DFT results

- příbramite (CuSbSe2) (Pnma), -1.5% equibiaxial strain in (001): GLLB-SC conduction-band effective mass 0.48 mₑ
- Hf3S4Se2 (P3m1): GLLB-SC conduction-band effective mass 0.58 mₑ
- Hf2ZrSi3N8 (P1): PBEsol conduction-band effective mass 1.05 mₑ
- BiInSeTe2, nanosheet: revPBE conduction-band effective mass 0.28 mₑ